Computed values

LDA run on triclinic ordered Ba₀.₅Sr₀.₅Al₂O₄ in P1 finished: ΔHf = -3.4 eV atom⁻¹
LDA run on Sn3S2Se4 in P-3m1, +4.5% biaxial strain in the (0001) plane, other dimensions held finished: min. optical phonon freq. at Γ (imag. as negative) = 10.06 cm⁻¹
GGA-PBEsol run on hexagonal TaW₂MoP₄ in P6̄m2 finished: bulk resistivity at room temperature = 16 micro-ohm cm
SG4 run on Mg9InAl2 in P4/mmm finished: density of electronic states g(E) within roughly 0.4 eV on either side of the Fermi level = 0.416 states/eV per atom